Simulation summary

HSE06 gives BaAl₂Se₂Te₂ (Cccm, No. 66) a calculated E_gap of 2.91 eV.